rev-vdW-DF2 predicts that an ordered monolayer of the phosphonic acid C18H39O3P (R-PO(OH)2 → RPO3H* + H*, R = octadecyl, H* on a surface anion) on bare rutile TiO₂(110) (remark: this kind of calculation missed its lab check; sensitive to the slab's thickness; at one density or more, not every molecule is bonded to the surface; at one density or more, protons moved, so the layer isn't quite the equation's product) has a most favourable monolayer density in terms of energy per molecule (of 2.61, 3.49 and 5.23) of 2.61 molecules/nm². rev-vdW-DF2 gives an ordered monolayer of the thiol C7H8S (R-SH → RS* + H*, R = benzyl, H* on a surface anion) on unmodified WO₃(001) in the monoclinic phase (remark: this kind of calculation missed its lab check; at one density or more, protons moved, so the layer isn't quite the equation's product) a grafting density σ with the lower energy per molecule (tested at 1.84 and 3.69) of 3.69 molecules/nm². optB88-vdW on rev-vdW-DF2 geometries gives an ordered monolayer of the phosphonic acid C8H19O3P (R-PO(OH)2 → RPO3H* + ½ H2, R = octyl) on clean NiAl(110) (remark: this kind of calculation missed its lab check) a grafting density σ with the lower energy per molecule (tested at 3.46 and 4.33) of 4.33 molecules/nm². rev-vdW-DF2 gives an ordered monolayer of the amine C18H39N (R-NH2 → RNH2*, R = octadecyl) on clean MgO(100) (remark: this kind of calculation missed its lab check) a most favourable monolayer density in terms of energy per molecule (of 3.25, 3.79 and 4.55) of 4.55 molecules/nm². optB88-vdW on rev-vdW-DF2 geometries predicts that an ordered monolayer of C6H6O (R-OH → RO* + H*, R = phenyl, H* on a surface anion) on bare rutile SnO2(110) (remark: this kind of calculation missed its lab check; sensitive to the slab's thickness) has a most favourable monolayer density in terms of energy per molecule (of 2.33, 3.11 and 4.66) of 2.33 molecules/nm². rev-vdW-DF2 gives an ordered monolayer of the amine C12H27N (R-NH2 → RNH2*, R = dodecyl) on clean wurtzite ZnO(101̄0) (remark: this kind of calculation missed its lab check) a most favourable monolayer density in terms of energy per molecule (of 2.98, 3.98 and 4.47) of 2.98 molecules/nm². r2SCAN+rVV10 on rev-vdW-DF2 geometries gives an ordered monolayer of the sulfonic acid C4H10O3S (R-SO3H → RSO3* + H*, R = butyl, H* on a surface anion) on clean AlN(101̄0) (remark: this kind of calculation missed its lab check) a most favourable monolayer density in terms of energy per molecule (of 2.59, 3.24 and 4.32) of 3.24 molecules/nm². BEEF-vdW on rev-vdW-DF2 geometries predicts that an ordered monolayer of the carboxylic acid C7HF5O2 (R-COOH → RCOO* + H*, R = pentafluorophenyl, H* on a surface anion) on clean Cu₂O(111) (remark: this kind of calculation missed its lab check; a non-stoichiometric surface may be more stable; at one density or more, includes a rearrangement of the surface; at one density or more, protons moved, so the layer isn't quite the equation's product) has a grafting density σ with the lower energy per molecule (tested at 2.15 and 3.23) of 3.23 molecules/nm². optB88-vdW on rev-vdW-DF2 geometries predicts that an ordered monolayer of the amine C4H11N (R-NH2 → RNH2*, R = butyl) on adsorbate-free β-phase Mo₂N(001) (remark: this kind of calculation missed its lab check; r2SCAN+rVV10's magnetism here may be an artefact) has a grafting density σ with the lower energy per molecule (tested at 3.69 and 5.54) of 3.69 molecules/nm². rev-vdW-DF2 predicts that an ordered monolayer of the alcohol C12H26O (R-OH → RO* + H*, R = dodecyl, H* on a surface anion) on bare tetragonal SrTiO3(001), TiO2-ended (remark: this kind of calculation missed its lab check; at one density or more, protons moved, so the layer isn't quite the equation's product) has a grafting density σ with the lower energy per molecule (tested at 3.3 and 4.95) of 3.30 molecules/nm². rev-vdW-DF2 predicts that an ordered monolayer of the alkyne C20H38 (R-C≡CH → RCC* + ½ H2, R = octadecyl) on clean TiN(100) (remark: this kind of calculation missed its lab check) has a most favourable monolayer density in terms of energy per molecule (of 3.2, 3.74 and 4.48) of 3.20 molecules/nm². optB88-vdW on rev-vdW-DF2 geometries gives an ordered monolayer of C6H6O (R-OH → RO* + H*, R = phenyl, H* on a surface anion) on bare rutile GeO₂(110) (remark: this kind of calculation missed its lab check; sensitive to the slab's thickness; at one density or more, protons moved, so the layer isn't quite the equation's product) a most favourable monolayer density in terms of energy per molecule (of 2.8, 3.74 and 4.2) of 2.80 molecules/nm². rev-vdW-DF2 gives an ordered monolayer of the silanetriol C12H12O3Si (O-H* + R-Si(OH)3 → O-Si(OH)2R* + H2O, R = biphenyl-4-yl) on 4H-SiC(0001), with one OH on each top Si atom (remark: this kind of calculation missed its lab check; on the hexagonally stacked one of this polytype's two terraces; the silanes aren't cross-linked; at one density or more, a packing that reacted further is lower, so the layer may not last) a most favourable monolayer density in terms of energy per molecule (of 3.49, 4.07 and 4.88) of 3.49 molecules/nm². optB88-vdW on rev-vdW-DF2 geometries predicts that an ordered monolayer of the sulfonic acid C4H10O3S (R-SO3H → RSO3* + H*, R = butyl, H* on a surface anion) on clean RuO₂(110) (remark: this kind of calculation missed its lab check; r2SCAN+rVV10's magnetism here may be an artefact; at one density or more, not every molecule is bonded to the surface; at one density or more, without spin, though the layer may be magnetic) has a most favourable monolayer density in terms of energy per molecule (of 2.55, 3.4 and 5.1) of 2.55 molecules/nm². rev-vdW-DF2 gives an ordered monolayer of the phosphonic acid C18H39O3P (R-PO(OH)2 → RPO3* + H2, R = octadecyl) on clean Ni(111) single-crystal surface (remark: this kind of calculation missed its lab check) a most favourable monolayer density in terms of energy per molecule (of 3.21, 3.85 and 4.81) of 3.21 molecules/nm². BEEF-vdW on rev-vdW-DF2 geometries gives an ordered monolayer of the alcohol C4H10O (R-OH → RO* + ½ H2, R = butyl) on clean Rh(111) single-crystal surface (remark: this kind of calculation missed its lab check) a most favourable monolayer density in terms of energy per molecule (of 4.02, 4.6 and 5.36) of 4.02 molecules/nm².